First-principles data

We ran DFT-PBEsol on Mg6SSeTe4 in C2 (remark: doubtful: the cell and its end members may not have kept one structure) and found that its E_mix (ref. Mg6SSe5 and Mg6STe5, both C2/m) is 11.69 meV/atom.